Calculated properties

FeNi3 in I4/mmm; DFT-r2SCAN; magnetisation μ_0M computed with the r²SCAN functional: 1.38 T; anisotropy field μ0H_A (self-consistent r2SCAN): -0.9 T; upper bound on the magnetic energy product calculated self-consistently with r²SCAN: 0 kJ/m³; self-consistent magnetic hardness factor κ at the r2SCAN level: 0.00
Pa<sub>2</sub>AlC<sub>2</sub> in Cmcm; DFT-r2SCAN; atomic volume: 17 A^3/atom
NbZn in P4/nmm; the learned potential PET-MAD, at its own relaxed structure and not DFT's; equilibrium volume predicted by a machine-learned interatomic potential: 16.69 A^3/atom; E<sub>f</sub> (MLIP energies, MLIP-relaxed geometries): 0.035 eV atom⁻¹; machine-learned force field energy above the hull of competing phases at MLFF-optimised geometries: 236 meV atom⁻¹
Ti2TcO6 in Pbcn; DFT-r2SCAN; enthalpy of formation: -2.7 eV atom⁻¹
Bi<sub>2</sub>ZnFeTe<sub>5</sub> in P-1; r2SCAN+rVV10; maximum atomic magnetic moment μ<sub>max</sub>: 3.08 μB; net magnetization: 0.00 T; energy of the lowest non-ferromagnetic order relative to the ferromagnetic state: -205 meV per magnetic atom
LuSc3O6 in R3; DFT-r2SCAN; atomic volume: 12 A^3/atom
NbV<sub>2</sub>In in Fm-3m; DFT-PBEsol; K<sub>0</sub>: 147 GPa
NaScGeS<sub>4</sub> in Pnma, gap: G0W0, wavelength: 589, thickness: 500; DFT-r2SCAN; theoretical E<sub>P</sub> at the smallest direct gap: 0.00 eV
Cu<sub>2</sub>NbO<sub>3</sub> in P2<sub>1</sub>/m; DFT-r2SCAN; atomic volume: 13 A^3/atom
Sr<sub>3</sub>Cu<sub>2</sub>Tc<sub>3</sub>O<sub>10</sub> in P-1; r2SCAN+U; theoretical energy gap: 1.3 eV
CsMn<sub>2</sub>P<sub>2</sub> in I4/mmm; DFT-r2SCAN; shear modulus G: 23 GPa; elastic modulus (E): 56 GPa
TaMo<sub>2</sub>C<sub>2</sub> in Cmc2<sub>1</sub>, compare: mixture; BEEF-vdW; E<sub>f</sub> (BEEF-vdW): -0.284 eV atom⁻¹; BEEF-vdW ensemble spread in E<sub>form</sub>: 0.155 eV atom⁻¹; spread of ΔE = E − E(competing-phase mixture): 5 meV atom⁻¹; ensemble probability of stability against decomposition into its competing phases: 0.00 %
CaLaThB<sub>3</sub>N<sub>6</sub> in P-1; r2SCAN+rVV10; K<sub>0</sub>: 133 GPa
HfGeF<sub>8</sub> in Pmma; r2SCAN+rVV10; density: 5.74 g/cm^3; decomposition energy (negative if stable): 39 meV atom⁻¹; cohesive energy: 5.09 eV atom⁻¹
TeO<sub>3</sub> in Fd-3m, (100)-oriented surface; DFT-r2SCAN (remark: may be polar); surface energy γ: 1.0 J/m²
C<sub>13</sub>Bi<sub>24</sub> in P-3; r2SCAN+rVV10; enthalpy of formation: 0.0 eV atom⁻¹